Computed values

compound	space group	case	theory	remark	result
AlN	-	O on the N site adjacent to Zr on the Al site, charge -1, spin 1/2, about Cs symmetry, nucleus: Al with 3 N at 1.93 to 1.96 Å, 2.7 Å from the atom with the most spin	DD-PBE0 on HSE06 geometries	the isotropic part lacks core polarization	isotropic ²⁷Al HFCC -77.4 MHz; ²⁷Al anisotropic hyperfine constant b (A∥ = a + 2b) -5.24 MHz
clean InSb(110) surface	-	reaction CBr4(g) → CBr3* + Br* (dissociative adsorption; CBr3 goes to the Sb atom and Br to the In atom) at two bonded surface atoms (bare In and bare Sb), surface supercell of 1.80 nm²	rev-vdW-DF2//r²SCAN+rVV10	r2SCAN+rVV10 missed its lab check on barriers; its electronic state is in doubt	Ea from an intermediate 0.57 eV; TS energy vs. separated reactants -0.13 eV; reverse activation barrier Ea(rev) 1.88 eV
clean β-Ga2O3(010)	-	ordered monolayer of the sulfonic acid C12H26O3S (R-SO3H → RSO3* + H*, R = dodecyl, H* on a surface anion), surface density 2.91 molecules per nm², 2 in each cell	optB88-vdW on rev-vdW-DF2 geometries	not checked against measurements; the uncoated surface has a lower, rebuilt form	per-molecule reaction energy ΔEr (from the uncoated surface and gaseous reactant, ΔEr < 0 favorable) -4.31 eV
thermal ALD of NiAl on Al-terminated NiAl(100) from Ni(tmeda)Cl2, then Al(CH3)3, then H2	-	doses: 10 Pa for 2 s then 100 Pa for 10 s then 100 Pa for 10 s, with 5 s purges, tmeda: tetramethylethylenediamine	a mean-field microkinetic model on rev-vdW-DF2 (worse than guessing on published processes)	this model missed its lab check; growth from the precursor alone may be false; the precursor already loosens a ligand as it lands; the model has no sink for the precursor's carbon, so any that stays limits growth; saturation is unsure, as dense layers rebuild the surface; no growth of NiAl, with solid C favoured; that may be false, as this functional puts deposition too far uphill; not yet steady	net Al deposition per ALD cycle at 100 °C 0.00 atoms/nm²; net Ni deposition per ALD cycle at 100 °C 0.024 atoms/nm²
monoclinic ZrO2	P2_1/c	Sc on the Zr site adjacent to Ta on the Zr site, charge +1, spin 1/2, about C1 symmetry, nucleus: O with 3 Zr at 2.06 to 2.16 Å, 2.73 Å from the atom with the most spin	r²SCAN on HSE06 geometries	-	Voronoi atomic spin population ρ 0.046 electrons
amorphous CaMgSi2O6	-	reaction Ca-O + NH3 → Ca-NH2 + H-O of one molecule with one Ca-O bond, at one 2.44 Å bond picked as typical, with the attacked Ca bonded to 5 O, and the leaving O to 1 Si, 1 Mg and 2 Ca at angles of 90°, 95° and 123° to the bond	r²SCAN on r²SCAN+rVV10 geometries	not checked against measurements; a learned potential made the glass; the search is unsure in glasses with a metal	energy of the pre-reaction complex relative to the gas-phase molecule and the bare glass 0.56 eV
hydroxylated (0001) surface of α-Al2O3 with a bridging OH density of 15.3 nm⁻²	-	N atom (in a molecule with no bond to the surface; bonded to 2 H and C; accepting an H bond from O, donating an H bond to O) of intact adsorbed BuNH2, adsorption density 0.73 nm⁻²	PBEsol ΔSCF on r²SCAN+rVV10 geometries	not checked against measurements	core-level N 1s binding-energy shift (relative to N bonded to 2 H and C in gaseous BuNH2) -0.91 eV
amorphous In-Ga oxide (In:Ga = 1:2)	-	O atom (bonded to 3 Ga; 3.56 Å from the defect) at interstitial H (charge -1; as H on metal; nearest metals Ga at 1.5 Å, Ga at 2.8 Å, Ga at 3.0 Å, Ga at 3.3 Å and In at 3.4 Å)	LAK on r²SCAN geometries	such values missed their lab check; a learned potential made the glass; usually not the lowest form at this charge	C_Q(¹⁷O) 5.62 MHz
cyclo[CH2CH2CH2CH2CH2] adsorbed on Si/Ti-terminated C54-TiSi2(131) (axes a < b < c)	-	-	rev-vdW-DF2	-	zero-point energy change on adsorption (ΔZPE) 0 eV; net Bader charge of the adsorbate -0.06 e; adsorption-induced work function change at a coverage of one adsorbate per 1.11 nm² -0.62 eV; largest harmonic frequency of the adsorbed species 3005 1/cm
InGaZnO4 (amorphous, low density, 4.75 g/cm³)	-	Zn atom (bonded to 4 O; 2.98 Å from the defect) at an O vacancy (charge +2; the missing O was bonded to 1 In, 1 Ga and 2 Zn; nearest metals Zn at 1.9 Å, Ga at 2.2 Å, In at 2.6 Å, Zn at 2.7 Å and Zn at 3.0 Å)	LAK on r²SCAN geometries	such values missed their lab check; a learned potential made the glass; includes a lasting rearrangement of the glass	electric quadrupole interaction constant C_Q(⁶⁷Zn) 34.2 MHz
bare cubic TaN(100), distorted	-	surface N atom (bonded to 4 Ta, and to Zr of the adsorbate; 0.3 Å above the adsorbate-free surface's top heavy atom) beside intact adsorbed ZrCp(NMe2)3, coverage 0.65 per nm²	r²SCAN ΔSCF on r²SCAN+rVV10 geometries	its lab check passed, but had no case like this; the thin slab distorts; the surface is metastable, as it has a lower form; the slab is probably too thin, so it may be 0.4 eV off	N 1s core-level binding energy (CLBE, Fermi-level reference, aligned to one measured peak) 397.76 eV; XPS chemical shift of N 1s from the substrate component -0.66 eV; initial-state contribution to the N 1s core-level shift relative to the substrate peak -0.73 eV; N 1s XPS shift due to final-state effects, measured from the substrate's own peak 0.07 eV
NiSi	Pnma	free-standing 1.28 nm thick (100) film, 20 atomic layers, both faces Si-terminated and cut 0.87 Å above the next Ni layer, with 5.4 O atoms/nm² adsorbed in an ordered layer on the top face, 300 K, current along [001]	RPBE on rescaled r²SCAN geometries	not checked against measurements	width-normalised Sharvin conductance GSh/W 5.28 G₀/nm; ballistic conductance per unit cross-sectional area 0.315 ×10¹⁵ S/m²; ratio of ballistic conductance per cross-sectional area to that of the bulk 0.643; σ/σ_bulk in the constant relaxation time approximation with τ = τ_bulk 0.340; ballistic conductance normalized to the clean-film value in the same crystallographic direction 0.861
4H-SiC	-	Ti on the Si site adjacent to N at an interstitial site, 4H polytype, charge +2, spin 1/2, on the quasi-cubic site of Si, about Cs symmetry, nucleus: Si with 4 C at 1.84 to 1.90 Å, 2.69 Å from the atom with the most spin, mean of 2 alike	HSE	-	Voronoi atomic spin population ρ 0.060 electrons; s-projected spin magnetization within the atom's PAW sphere 0.007 electrons; local p-channel spin population (PAW-sphere projection) 0.039 electrons; d contribution to the site's PAW-sphere spin magnetisation 0.008 electrons
intermediate in the aqueous cleavage of the Zn-O bond of Zn(OH)(H2O)2-OIn(OH)2(H2O) (a cluster model of an oxide of In, Ga, Zn or Sn, such as IGZO or ITO) by HF2⁻	-	3 further explicit waters, etchant at 1 mol/L, a path on which the metal first binds the new group; at this point: with the bond whole and a new group other than water on the metal	B3LYP-D4/C-PCM	-	Zn–O(leaving group) distance 2.004 Å; d(Zn–F) of the new bond 1.916 Å; angle between the newly formed bond and the leaving-group bond 112 deg
acetylacetone (enol) adsorbed on hydroxylated MgO(111), with 13.1 bridging OH per nm²	-	undissociated, 1.09 molecules/nm²	RPBE-D3//r²SCAN+rVV10	not checked against measurements; at best metastable, as a reacted form is lower in r2SCAN+rVV10	energy of adsorption, negative when adsorption is favorable -0.72 eV
diamond cubic Si	Fd-3m	Bi on Si's site next to Bi on Si's site, net spin 0 μB at charge +2 and 1 μB at charge +1	DD-r²SCAN	one charge is never the lowest (negative U); the pair isn't bound at some charges; such values missed their lab check	vertical emission energy for radiative electron capture at charge state +2 0.37 eV; vertical photoionisation energy for electron release from charge state +1 0.41 eV; vertical emission energy for recombination of a valence band hole with the defect in charge state +1 0.74 eV; optical ionization energy (vertical) for hole detrapping from charge +2 0.78 eV
bulk diffusion of Sn in Ru	-	-	r²SCAN	this method missed its lab check	sum of migration energy and any defect formation energy 4.78 eV
Mo3Si	Pm-3n	Rh at an interstitial site	r²SCAN	not checked against measurements	heat of solution of Rh from bulk rhodium 5.98 eV
C on Si's site near the interface of nitrided SiO2 on the polar faces of 4H-SiC	-	5.8 Å into the 4H-SiC from interface 1, the Si face, (0001), of 4H-SiC against nitrided SiO2	TASK	one site in one model; shallow levels aren't counted	q (stable for all EF in the 4H-SiC gap) 0.00 e
anatase TiO2	I41/amd	vacancy of Ti, net spin 1 μB at charge -1 and 0 μB at charge -2, in a metastable form at charge -1	r²SCAN	one charge is never the lowest (negative U); from an extrapolated curve; such values missed their lab check	Franck–Condon energy EFC in final charge state -1, from the ground-state geometry of initial charge state -2 1.30 eV; mean number of phonons emitted (Huang–Rhys factor) on relaxing in charge state -1 from the charge -2 geometry 42
the gas-phase dissociative ionization e⁻ + WOCl4(AsH3) → WCl4(AsH3)⁺ + O + 2 e⁻	-	-	CCSD(T)//ωB97X-D3(BJ)	not checked against measurements; some of this molecule's thresholds have a large triples correction	thermochemical onset at 0 K 13.66 eV
O-vacancy defect near the SiO2/Si(001) interface, structure 3	-	0.1 Å into the amorphous SiO2 from interface 1, total charge 0, reaction: Si-Si + NH3 → Si-NH2 + H-Si	RPBE	one path at one site in one model; the bonds that change differ from those named; not checked against measurements	activation energy of the forward reaction 1.90 eV; backward barrier 1.93 eV; ΔE_rxn -0.03 eV
Rh_6 cluster on the hydroxylated (-111) surface of monoclinic HfO2 with 2.3 nm⁻² terminal OH and 2.3 nm⁻² bridging OH	-	putative global minimum, unreacted with the surface	GGA-PBEsol	the same calculation in r2SCAN+rVV10 missed its lab check; rests on an intact structure that is metastable against reacting with the surface; a cluster reacted with the surface in this method	energy required to break up into separate 4- and 2-atom clusters on the surface 2.49 eV; energy required to break up into separate 3- and 3-atom clusters on the surface 4.32 eV
beta-Si3N4	-	Mg on the Si site adjacent to O at an interstitial site, -1 charge state, S = 1/2, symmetry close to Cs	HSE	-	total spin population on the Mg atoms 0.01 electrons; total spin population on the N atoms 0.37 electrons; total spin population on the O atoms 0.59 electrons; total spin population on the Si atoms 0.02 electrons